Simulation summary

## monoclinic La2AuZn in Pm
vdW-DF3-opt2 results
N(E) within ~0.2 eV of EF: 1.087 states/eV per atom
Fermi velocity averaged over the Fermi surface: 2.437 10⁵ m/s

## KNCO in R3m
RPA@r2SCAN results
enthalpy of formation: -1.0 eV atom⁻¹

## tetragonal CaMgSe2 in P4/mmm, (100) plane strained biaxially by -1%
PBEsol+D3 results
V/N: 22 Å3/atom

## monoclinic PoCl in C2/m, +2.25% (001) biaxial strain, out-of-plane dimension fixed
r2SCAN+D3(BJ) results
energy difference ΔE with respect to the unstrained lattice: 5.841 meV per atom
direction-averaged in-plane stress σip (positive for tension): 1.224 GPa

## monoclinic AuTlBr4 in C2/m, (010) plane strained biaxially by -0.75%
CAM-B3LYP results
computed VBM–CBM gap: 4.0 eV

## tetragonal BaAg3Pb in I4mm
HSE results
V/N: 28 Å3/atom

## CaMnSi2O6 in R-3
DD-RSH-CAM results
net magnetic moment μ: 0.5 μ_B/atom

## tetragonal Zr6WPt in I4/mmm, at the lattice parameters of Nb6WPt
r2SCAN+D3(BJ)+SOC results
N(E) within ~0.2 eV of EF: 0.986 states/eV per atom

## hexagonal TiBiS2 in P-6m2
r²SCAN results
net magnetic moment μ: 0.2 μ_B/atom

## Sc2HfInC in P4/mmm, +1% uniaxial strain along [110]
HSE results
computed VBM–CBM gap: 0.0 eV

## NbCoAg in P63/mmc
rVV10 results
computed VBM–CBM gap: 0.0 eV

## FeGa in Pm-3m
SevenNet-0 (machine-learned potential) results
bulk elastic modulus: 113 GPa

## cubic AgAt in F-43m
TASK results
computed direct band gap: 1.773 eV

## wurtzite CdO, +4.5% (10-10) biaxial strain, out-of-plane dimension fixed
r²SCAN results
remark: doubtful: the gap is so narrow that the bands may be crossed or inverted
computed direct band gap: 0.124 eV
experiment: CdO (Fm-3m): smallest direct gap 2.22 eV (polycrystal, optical, degenerate n-type, annealed at 800 C, Burstein-shifted, photocurrent spectroscopy)

## β-NaFeO2-type ZnGeN2
r2SCAN+D3(BJ)-ATM results
average ε∞: 5.516
long-wavelength index of refraction (isotropic average): 2.349
experiment: ZnGeN2 (Pna21): refractive index 2.46 (film, at 632.8 nm, along c, ellipsometry)

## orthorhombic TiGeO4 in P2_12_12, at the lattice parameters of SnGeO4
HSE results
computed VBM–CBM gap: 3.5 eV

## MgLaSn in I4/mmm
HSE results
V/N: 29 Å3/atom

## monoclinic ordered SiSe0.5S1.5 in C2
r²SCAN results
remark: doubtful
electron band mass: 0.50 m_e

## orthorhombic Al3Ni2 in Immm
GGA-PBEsol results
V/N: 13 Å3/atom

## hexagonal Hf2InN in P6_3/mmc, (11-20) plane strained biaxially by +1%
HSE results
remark: without LO-TO splitting
highest-frequency Γ mode without LO–TO splitting: 541 cm⁻¹

## trigonal W2Cu in P-3m1
SevenNet-0 (machine-learned potential) results
elastic constant C44: 30.47 GPa
ν (Hill average): 0.431
polycrystalline longitudinal sound velocity: 4.358 km s⁻¹
polycrystalline transverse sound velocity: 1.517 km s⁻¹
Debye temperature derived from elastic moduli: 208.1 K

## orthorhombic AlBAsSb in Pmm2, under uniaxial strain of +1.5% in the [001] direction
BEEF-vdW results
V/N: 22 Å3/atom

## rhombohedral ordered Mg0.5Cd0.5CuO2 in R3m
r²SCAN results
enthalpy of formation: -1.2 eV atom⁻¹

## monoclinic ordered Cs0.5Rb0.5AlS2 in C2, under uniaxial strain of -2% in the [010] direction
HSE results
computed direct band gap: 4.489 eV